Relaxed structures from a DFT study of Re on Al's site at the 1/2⟨110⟩ 60° dislocation in Al (Fm-3m)

They can include metastable forms and reference structures, such as a clean host or a free molecule. Learned potentials proposed many of the starting structures, and made any amorphous part.

The defect in the dipole's cell (Al629Re), relaxed in PBEsol with the first 423 atoms held:
630
Lattice="43.3893 0 -0.7098 1.2841 27.7781 0.7352 0 0 8.5178" pbc="T T T"
Al 42.283 10.453 -0.291
Al 39.009 12.646 -0.262
Al 24.313 5.518 -0.17
Al 40.767 8.048 -0.192
Al 37.442 10.248 -0.186
Al 34.174 12.468 -0.155
Al 36.067 0.99 -0.058
Al 32.639 3.179 -0.118
Al 37.671 3.33 -0.068
Al 29.294 5.449 -0.14
Al 34.268 5.519 -0.109
Al 39.254 5.678 -0.104
Al 26.018 7.792 -0.125
Al 30.944 7.769 -0.119
Al 21.109 7.94 -0.125
Al 35.867 7.873 -0.133
Al 27.684 10.086 -0.096
Al 32.569 10.109 -0.125
Al 22.811 10.21 -0.08
Al 41.154 1.187 -0.003
Al 42.734 3.523 -0.03
Al 2.209 8.272 0.344
Al 3.698 10.674 0.251
Al 0.896 5.864 0.652
Al 2.873 1.386 0.794
Al 4.491 3.717 0.83
Al 39.265 24.295 0.781
Al 44.328 24.488 0.819
Al 40.845 26.63 0.753
Al 41.233 19.77 0.943
Al 42.745 22.14 0.854
Al 8.019 1.49 0.991
Al 42.991 15.171 1.014
Al 39.718 17.365 1.043
Al 13.153 1.408 1.09
Al 9.747 3.768 1.118
Al 6.125 5.994 1.135
Al 41.42 12.756 1.096
Al 38.171 14.949 1.142
Al 14.944 3.61 1.175
Al 21.814 5.596 1.242
Al 43.195 8.152 1.166
Al 39.868 10.345 1.187
Al 36.594 12.546 1.214
Al 35.153 3.246 1.332
Al 26.805 5.466 1.262
Al 31.78 5.468 1.298
Al 36.758 5.592 1.316
Al 16.768 5.804 1.251
Al 41.759 5.77 1.322
Al 11.492 6.012 1.274
Al 28.48 7.762 1.299
Al 33.406 7.808 1.298
Al 23.559 7.853 1.292
Al 18.676 8.045 1.302
Al 38.322 7.954 1.264
Al 13.914 8.303 1.338
Al 25.244 10.131 1.331
Al 30.127 10.079 1.312
Al 35.008 10.167 1.269
Al 38.609 1.086 1.392
Al 40.196 3.424 1.367
Al 9.278 8.399 1.398
Al 20.391 10.314 1.353
Al 15.6 10.571 1.396
Al 17.28 12.84 1.433
Al 10.841 10.766 1.463
Al 12.485 13.056 1.479
Al 14.131 15.335 1.505
Al 9.285 15.421 1.545
Al 15.8 17.611 1.541
Al 2.543 26.828 1.519
Al 4.59 8.361 1.597
Al 6.091 10.733 1.584
Al 7.673 13.087 1.55
Al 4.438 15.35 1.617
Al 1.169 17.57 1.647
Al 6.042 17.709 1.586
Al 10.927 17.733 1.557
Al 2.744 19.945 1.594
Al 12.593 20.028 1.586
Al 7.667 20.05 1.58
Al 4.342 22.299 1.57
Al 14.298 22.302 1.631
Al 9.317 22.37 1.6
Al 5.97 24.639 1.578
Al 7.621 26.969 1.622
Al 2.851 12.971 1.67
Al 10.992 24.67 1.651
Al 12.698 26.944 1.728
Al 1.298 10.569 1.763
Al 1.9 3.621 2.147
Al 38.295 26.529 2.14
Al 0.314 1.288 2.159
Al 3.465 5.945 2.217
Al 41.802 24.394 2.223
Al 43.389 26.731 2.198
Al 5.437 1.463 2.298
Al 43.678 19.864 2.326
Al 40.24 22.048 2.268
Al 7.12 3.751 2.441
Al 43.83 12.869 2.449
Al 42.132 17.473 2.403
Al 38.805 19.665 2.425
Al 15.714 1.298 2.523
Al 10.59 1.477 2.476
Al 42.283 10.453 2.548
Al 40.58 15.061 2.495
Al 17.508 3.488 2.596
Al 12.357 3.721 2.583
Al 40.767 8.048 2.648
Al 39.009 12.646 2.577
Al 32.639 3.179 2.722
Al 29.294 5.449 2.7
Al 24.312 5.518 2.669
Al 34.268 5.519 2.73
Al 19.304 5.694 2.663
Al 39.254 5.678 2.736
Al 14.176 5.92 2.684
Al 8.78 6.023 2.666
Al 26.018 7.792 2.714
Al 30.943 7.769 2.72
Al 21.109 7.94 2.714
Al 35.867 7.873 2.706
Al 16.274 8.166 2.736
Al 27.684 10.086 2.743
Al 32.569 10.109 2.714
Al 37.442 10.248 2.653
Al 34.174 12.468 2.684
Al 36.067 0.99 2.781
Al 41.154 1.187 2.837
Al 37.671 3.33 2.771
Al 42.734 3.523 2.809
Al 11.592 8.408 2.785
Al 22.811 10.21 2.76
Al 17.988 10.436 2.791
Al 13.221 10.698 2.846
Al 19.672 12.708 2.832
Al 6.946 8.365 2.88
Al 8.466 10.761 2.934
Al 14.886 12.964 2.875
Al 10.078 13.096 2.929
Al 16.541 15.235 2.907
Al 11.711 15.399 2.942
Al 5.264 13.044 3.023
Al 6.861 15.402 2.995
Al 3.602 17.651 3.031
Al 8.484 17.739 2.988
Al 13.367 17.689 2.969
Al 5.204 20.01 3.003
Al 15.051 19.967 3.008
Al 10.131 20.057 3.002
Al 1.852 22.226 2.984
Al 6.83 22.35 3.002
Al 11.806 22.353 3.037
Al 3.457 24.572 2.968
Al 8.481 24.676 3.034
Al 5.082 26.911 2.983
Al 3.698 10.674 3.091
Al 2.017 15.271 3.087
Al 13.506 24.626 3.097
Al 10.161 26.978 3.105
Al 2.209 8.272 3.184
Al 15.237 26.868 3.173
Al 0.896 5.864 3.491
Al 2.873 1.386 3.633
Al 39.265 24.295 3.62
Al 40.845 26.63 3.592
Al 4.491 3.717 3.669
Al 42.745 22.14 3.694
Al 44.328 24.488 3.658
Al 8.019 1.49 3.83
Al 41.233 19.77 3.782
Al 13.153 1.408 3.929
Al 41.42 12.756 3.935
Al 42.991 15.171 3.853
Al 39.718 17.365 3.882
Al 14.944 3.61 4.014
Al 9.747 3.768 3.958
Al 6.125 5.994 3.974
Al 43.195 8.152 4.005
Al 39.868 10.345 4.027
Al 38.171 14.949 3.981
Al 26.805 5.466 4.102
Al 31.78 5.468 4.137
Al 21.814 5.596 4.082
Al 16.768 5.804 4.09
Al 11.492 6.012 4.114
Al 28.48 7.762 4.138
Al 33.406 7.808 4.137
Al 23.559 7.853 4.131
Al 18.676 8.045 4.142
Al 38.322 7.954 4.104
Al 35.008 10.167 4.108
Al 36.594 12.546 4.053
Al 38.609 1.086 4.231
Al 35.153 3.246 4.171
Al 40.196 3.424 4.206
Al 36.758 5.592 4.155
Al 41.759 5.77 4.161
Al 13.914 8.303 4.177
Al 9.278 8.399 4.238
Al 25.244 10.131 4.17
Al 30.127 10.079 4.152
Al 20.391 10.314 4.192
Al 15.6 10.571 4.235
Al 10.841 10.766 4.302
Al 17.28 12.84 4.272
Al 12.485 13.056 4.318
Al 14.131 15.335 4.344
Al 4.59 8.361 4.436
Al 6.091 10.733 4.423
Al 7.673 13.087 4.389
Al 9.285 15.421 4.384
Al 15.8 17.611 4.38
Al 6.042 17.709 4.425
Al 10.927 17.733 4.397
Al 2.744 19.945 4.433
Al 12.593 20.028 4.425
Al 7.667 20.05 4.419
Al 4.342 22.299 4.409
Al 9.317 22.37 4.44
Al 5.97 24.639 4.417
Al 2.543 26.828 4.358
Al 2.851 12.971 4.509
Al 4.438 15.35 4.456
Al 1.169 17.57 4.487
Al 14.298 22.302 4.47
Al 10.992 24.67 4.49
Al 7.621 26.969 4.461
Al 1.298 10.569 4.602
Al 12.698 26.944 4.567
Al 0.314 1.288 4.998
Al 1.9 3.621 4.986
Al 38.295 26.529 4.98
Al 43.389 26.731 5.037
Al 5.437 1.463 5.137
Al 3.465 5.945 5.056
Al 40.24 22.048 5.107
Al 41.802 24.394 5.062
Al 42.132 17.473 5.243
Al 43.678 19.864 5.165
Al 10.59 1.477 5.316
Al 7.12 3.751 5.281
Al 43.83 12.869 5.289
Al 40.58 15.061 5.334
Al 38.805 19.665 5.265
Al 15.714 1.298 5.362
Al 17.508 3.488 5.436
Al 12.357 3.721 5.422
Al 42.283 10.453 5.387
Al 39.009 12.646 5.417
Al 29.294 5.449 5.539
Al 24.312 5.518 5.508
Al 19.304 5.694 5.502
Al 14.176 5.92 5.523
Al 8.78 6.023 5.506
Al 35.867 7.873 5.545
Al 40.767 8.048 5.487
Al 37.442 10.248 5.493
Al 34.174 12.468 5.523
Al 36.067 0.99 5.62
Al 32.639 3.179 5.561
Al 37.671 3.33 5.61
Al 42.734 3.523 5.648
Al 34.268 5.519 5.57
Al 39.254 5.678 5.575
Al 26.018 7.792 5.553
Al 30.944 7.769 5.56
Al 21.109 7.94 5.553
Al 16.274 8.166 5.576
Al 11.592 8.408 5.624
Al 27.684 10.086 5.582
Al 32.569 10.109 5.554
Al 22.811 10.21 5.599
Al 17.988 10.436 5.63
Al 41.154 1.187 5.676
Al 6.946 8.365 5.72
Al 13.221 10.698 5.685
Al 19.672 12.708 5.671
Al 14.886 12.964 5.714
Al 16.541 15.235 5.746
Al 8.466 10.761 5.773
Al 10.078 13.096 5.768
Al 6.861 15.402 5.835
Al 11.711 15.399 5.781
Al 8.484 17.739 5.827
Al 13.367 17.689 5.809
Al 5.204 20.01 5.842
Al 15.051 19.967 5.847
Al 10.131 20.057 5.841
Al 1.852 22.226 5.823
Al 6.83 22.35 5.841
Al 3.457 24.572 5.807
Al 5.082 26.911 5.823
Al 3.698 10.674 5.93
Al 5.264 13.044 5.863
Al 2.017 15.271 5.926
Al 3.602 17.651 5.871
Al 11.806 22.353 5.877
Al 13.506 24.626 5.936
Al 8.481 24.676 5.873
Al 10.161 26.978 5.945
Al 2.209 8.272 6.023
Al 15.237 26.868 6.012
Al 0.896 5.864 6.33
Al 40.845 26.63 6.432
Al 2.873 1.386 6.472
Al 4.491 3.717 6.508
Al 42.745 22.14 6.533
Al 39.265 24.295 6.459
Al 44.328 24.488 6.497
Al 41.233 19.77 6.622
Al 8.019 1.49 6.669
Al 42.991 15.171 6.692
Al 39.718 17.365 6.722
Al 13.153 1.408 6.769
Al 9.747 3.768 6.797
Al 6.125 5.994 6.814
Al 43.195 8.152 6.845
Al 41.42 12.756 6.775
Al 38.171 14.949 6.82
Al 14.944 3.61 6.853
Al 26.805 5.466 6.941
Al 21.814 5.596 6.921
Al 16.768 5.804 6.929
Al 38.322 7.954 6.943
Al 35.008 10.167 6.948
Al 39.868 10.345 6.866
Al 36.594 12.546 6.893
Al 35.153 3.246 7.01
Al 40.196 3.424 7.046
Al 31.78 5.468 6.976
Al 36.758 5.592 6.995
Al 41.759 5.77 7
Al 11.493 6.012 6.953
Al 28.48 7.762 6.977
Al 33.406 7.808 6.976
Al 23.559 7.853 6.971
Al 18.676 8.045 6.981
Al 13.914 8.303 7.016
Al 25.244 10.131 7.01
Al 30.127 10.079 6.991
Al 20.391 10.314 7.032
Al 38.609 1.086 7.071
Al 9.278 8.399 7.077
Al 15.6 10.571 7.074
Al 10.841 10.766 7.142
Al 17.28 12.84 7.112
Al 7.673 13.087 7.228
Al 12.485 13.056 7.157
Al 14.131 15.335 7.183
Al 9.285 15.421 7.223
Al 15.8 17.611 7.219
Al 10.927 17.733 7.236
Al 4.342 22.299 7.248
Al 2.543 26.828 7.197
Al 4.59 8.361 7.275
Al 6.091 10.733 7.262
Al 2.851 12.971 7.348
Al 4.438 15.35 7.295
Al 1.169 17.57 7.326
Al 6.042 17.709 7.265
Al 2.744 19.945 7.273
Al 12.593 20.028 7.264
Al 7.667 20.05 7.258
Al 14.298 22.302 7.31
Al 9.317 22.37 7.279
Al 5.97 24.639 7.256
Al 10.992 24.67 7.33
Al 7.621 26.969 7.301
Al 1.298 10.569 7.442
Al 12.698 26.944 7.406
Al 0.314 1.288 7.838
Al 1.9 3.621 7.826
Al 38.295 26.529 7.819
Al 3.465 5.945 7.895
Al 40.24 22.048 7.947
Al 41.802 24.394 7.901
Al 43.389 26.731 7.876
Al 5.437 1.463 7.977
Al 43.678 19.864 8.005
Al 7.12 3.751 8.12
Al 43.83 12.869 8.128
Al 42.132 17.473 8.082
Al 38.805 19.665 8.104
Al 15.714 1.298 8.202
Al 10.59 1.477 8.155
Al 40.58 15.061 8.174
Al 17.508 3.488 8.275
Al 12.357 3.721 8.262
Al 19.304 5.694 8.341
Al 8.78 6.023 8.345
Al 14.176 5.92 8.362
Al 16.274 8.166 8.415
Al 11.592 8.408 8.464
Al 17.988 10.436 8.47
Al 13.221 10.698 8.524
Al 19.672 12.708 8.511
Al 6.946 8.365 8.559
Al 8.466 10.761 8.613
Al 14.886 12.964 8.553
Al 10.078 13.096 8.607
Al 16.541 15.235 8.586
Al 11.711 15.399 8.621
Al 13.367 17.689 8.648
Al 3.457 24.572 8.647
Al 5.264 13.044 8.702
Al 6.861 15.402 8.674
Al 3.602 17.651 8.71
Al 8.484 17.739 8.667
Al 5.204 20.01 8.681
Al 15.051 19.967 8.687
Al 10.131 20.057 8.68
Al 1.852 22.226 8.663
Al 6.83 22.35 8.681
Al 11.806 22.353 8.716
Al 8.481 24.676 8.713
Al 5.082 26.911 8.662
Al 2.017 15.271 8.766
Al 13.506 24.626 8.776
Al 10.161 26.978 8.784
Al 15.237 26.868 8.852
Al 25.888 0.861 -0.298
Al 30.961 0.801 -0.183
Al 27.613 3.142 -0.205
Al 22.578 3.283 -0.243
Al 29.323 12.397 -0.081
Al 30.954 14.709 -0.08
Al 24.487 12.503 -0.042
Al 26.143 14.824 -0.012
Al 27.811 17.129 0.012
Al 29.499 19.304 0.045
Al 24.831 19.654 0.141
Al 32.334 21.776 0.181
Re 26.7 21.876 0.191
Al 28.57 23.964 0.259
Al 23.523 24.288 0.279
Al 25.381 26.43 0.343
Al 30.52 26.259 0.399
Al 34.034 24.04 0.638
Al 35.703 26.413 0.663
Al 37.708 21.957 0.801
Al 23.349 0.975 1.105
Al 18.26 1.187 1.106
Al 36.424 19.537 1.131
Al 28.423 0.821 1.152
Al 25.102 3.199 1.187
Al 20.046 3.382 1.174
Al 34.944 17.125 1.222
Al 33.496 0.88 1.307
Al 30.125 3.125 1.254
Al 31.751 12.407 1.308
Al 33.36 14.762 1.283
Al 26.897 12.431 1.359
Al 22.081 12.606 1.393
Al 28.537 14.735 1.375
Al 23.757 14.902 1.433
Al 30.203 17.005 1.38
Al 31.748 19.435 1.431
Al 18.954 15.121 1.471
Al 25.447 17.247 1.467
Al 20.648 17.407 1.518
Al 27.153 19.574 1.5
Al 29.261 21.685 1.528
Al 22.42 19.703 1.565
Al 17.509 19.871 1.584
Al 24.36 21.952 1.595
Al 19.282 22.12 1.635
Al 26.12 24.111 1.638
Al 31.207 23.901 1.699
Al 21.041 24.356 1.705
Al 16.017 24.547 1.695
Al 27.946 26.321 1.764
Al 22.832 26.564 1.775
Al 17.769 26.763 1.767
Al 33.093 26.271 1.972
Al 35.151 21.864 2.09
Al 36.692 24.198 2.15
Al 25.89 0.889 2.538
Al 20.805 1.078 2.526
Al 37.327 17.242 2.543
Al 27.618 3.145 2.633
Al 22.578 3.282 2.596
Al 35.77 14.838 2.632
Al 30.972 0.814 2.654
Al 32.56 17.068 2.733
Al 34.07 19.441 2.721
Al 29.32 12.402 2.759
Al 24.483 12.502 2.798
Al 30.949 14.709 2.76
Al 26.142 14.8 2.822
Al 27.806 17.093 2.841
Al 21.353 15.002 2.871
Al 23.05 17.292 2.918
Al 29.434 19.358 2.901
Al 18.23 17.503 2.952
Al 24.766 19.559 2.992
Al 19.955 19.775 2.994
Al 32.432 21.809 3.022
Al 26.851 21.869 2.958
Al 21.78 22.036 3.051
Al 16.789 22.218 3.057
Al 28.74 24.06 3.127
Al 23.617 24.232 3.102
Al 18.534 24.446 3.123
Al 30.533 26.285 3.228
Al 25.397 26.447 3.186
Al 20.306 26.659 3.188
Al 34.089 24.062 3.474
Al 35.709 26.42 3.501
Al 37.712 21.96 3.645
Al 23.35 0.972 3.946
Al 18.26 1.185 3.945
Al 28.435 0.824 3.995
Al 25.102 3.198 4.027
Al 20.044 3.384 4.012
Al 36.426 19.544 3.97
Al 30.13 3.129 4.096
Al 31.751 12.406 4.147
Al 33.357 14.764 4.121
Al 34.94 17.13 4.06
Al 33.507 0.889 4.151
Al 26.898 12.437 4.201
Al 22.078 12.599 4.233
Al 28.54 14.74 4.217
Al 30.188 17.029 4.215
Al 23.752 14.898 4.272
Al 18.951 15.116 4.31
Al 25.441 17.181 4.316
Al 31.721 19.475 4.258
Al 20.651 17.402 4.359
Al 27.113 19.535 4.38
Al 22.372 19.68 4.412
Al 17.515 19.876 4.426
Al 29.519 21.758 4.417
Al 24.335 21.928 4.453
Al 19.286 22.123 4.477
Al 26.179 24.134 4.505
Al 21.064 24.352 4.537
Al 16.018 24.547 4.533
Al 31.362 23.979 4.552
Al 27.971 26.368 4.606
Al 22.856 26.546 4.606
Al 17.769 26.764 4.605
Al 33.108 26.291 4.811
Al 35.141 21.867 4.933
Al 36.688 24.198 4.994
Al 25.891 0.88 5.385
Al 20.807 1.08 5.357
Al 22.578 3.282 5.436
Al 37.325 17.244 5.383
Al 30.973 0.814 5.499
Al 27.619 3.144 5.475
Al 35.768 14.84 5.472
Al 29.32 12.401 5.6
Al 24.483 12.5 5.637
Al 30.951 14.71 5.595
Al 32.554 17.075 5.566
Al 34.066 19.441 5.553
Al 26.143 14.792 5.671
Al 21.352 15.002 5.714
Al 27.809 17.088 5.689
Al 29.425 19.374 5.75
Al 23.05 17.289 5.767
Al 18.23 17.505 5.79
Al 24.764 19.561 5.803
Al 19.956 19.777 5.845
Al 32.408 21.798 5.88
Al 26.831 21.896 5.928
Al 21.78 22.035 5.891
Al 16.788 22.217 5.898
Al 28.754 24.063 5.916
Al 23.609 24.237 5.954
Al 18.536 24.445 5.956
Al 25.403 26.441 6.025
Al 20.303 26.661 6.024
Al 30.542 26.285 6.081
Al 34.057 24.062 6.317
Al 35.703 26.418 6.344
Al 37.703 21.961 6.483
Al 28.426 0.816 6.839
Al 23.354 0.969 6.784
Al 18.259 1.188 6.782
Al 36.42 19.544 6.81
Al 30.127 3.125 6.935
Al 25.103 3.195 6.869
Al 20.047 3.382 6.851
Al 34.943 17.128 6.899
Al 33.497 0.88 6.991
Al 26.897 12.428 7.042
Al 31.752 12.406 6.986
Al 33.358 14.765 6.959
Al 22.082 12.605 7.074
Al 28.54 14.731 7.061
Al 23.757 14.898 7.112
Al 30.197 17.012 7.05
Al 31.754 19.43 7.077
Al 18.955 15.121 7.152
Al 25.45 17.237 7.163
Al 20.65 17.407 7.198
Al 27.144 19.588 7.255
Al 22.421 19.704 7.26
Al 17.509 19.872 7.268
Al 29.245 21.715 7.304
Al 24.356 21.967 7.318
Al 19.281 22.121 7.32
Al 31.209 23.914 7.403
Al 26.128 24.123 7.385
Al 21.04 24.357 7.375
Al 16.017 24.547 7.373
Al 27.957 26.316 7.447
Al 22.828 26.568 7.439
Al 17.769 26.763 7.444
Al 33.095 26.274 7.655
Al 35.113 21.866 7.768
Al 36.68 24.194 7.832
Al 20.803 1.08 8.2
Al 37.327 17.242 8.221
Al 35.769 14.837 8.311
Al 32.563 17.063 8.408
Al 34.067 19.437 8.399
Al 21.356 15.009 8.553
Al 23.052 17.298 8.599
Al 18.23 17.509 8.629
Al 19.98 19.785 8.679
Al 21.823 22.048 8.73
Al 16.783 22.219 8.738
Al 18.535 24.447 8.8
Al 20.292 26.668 8.866
